Within HSE06 hybrid DFT, triclinic Ba₂B₃S₆Br (P1̄, #2) is found to have a magnetization M of 0.00 μ_B/atom.